First-principles data

At the r2SCAN with HSE06 band edges level, a Li dopant on a Zn site in ZnAlAsSe (space group R3m) (optimal growth conditions for forming the defect) (remark: further charges may be stable) shows a defect formation energy at mid-gap of 0.34 eV. According to r2SCAN with HSE06 band edges, a Eu dopant on an Ag site in AgAl3As2Se2 (space group P-4m2) (optimal growth conditions for forming the defect) (remark: further charges may be stable) has a defect formation energy at mid-gap of 1.62 eV. According to r2SCAN+rVV10 with HSE06 band edges, I on Te's site in CsAg5Te3 (space group P42/mnm) (site 4f at 0.4 0.4 0, in the growth that favours it most) has a defect formation energy at mid-gap of 0.76 eV. According to r2SCAN+rVV10 with HSE06 band edges, a F dopant on a S site in Hg3ZnS4 (space group P-43m) (optimal growth conditions for forming the defect) has a defect formation energy at mid-gap of 0.46 eV. At the r2SCAN with HSE06 band edges level, a C dopant on a N site in ZnWN2 (space group P63/mmc) (host decomposition products as atomic reservoirs) shows a defect formation energy at mid-gap of 0.77 eV. At the r2SCAN with HSE06 band edges level, a S monovacancy in CuAlSeS (space group I212121) (optimal growth conditions for forming the defect) shows a defect formation energy at mid-gap of 2.13 eV. At the r2SCAN with HSE06 band edges level, a Si dopant on a B site in fluoborite (Mg3(BO3)F3) (optimal growth conditions for forming the defect) shows a defect formation energy at mid-gap of 1.67 eV. At the r2SCAN+rVV10 with HSE06 band edges level, a H monovacancy in C6H4CsNO3 (space group P21/c) (4e site (0.43, 0.12, 0.7), in equilibrium with the decomposition products of the host) shows a defect formation energy at mid-gap of 2.35 eV.